Crystal & Space group & Theory & Remark & Result \\
\hline
WMo3S8 & Cmcm & GFN1-xTB (tight binding) & doubtful: it relaxed to a cell whose proportions differ from the given one's by over 8% & volume 18 Å³/atom \\
Hg3SeTe2 & C222 & DFT (PBEsol) & - & theoretical band gap 0.0 eV \\